Calculated properties

Within rev-vdW-DF2, the elementary step Al(C2H5)F2* → Al(C2H5)F* + F* at the Al/Ir-terminated (110) surface of IrAl is found to have an Al–F distance in the transition state, breaking bond of 3.01 Å, a ν‡ (magnitude of the imaginary frequency, fixed slab) of 87 cm-1, a net adsorbate charge at the transition state from Bader analysis of -0.38 e and a zero-point energy contribution to the forward activation barrier of -0.03 eV.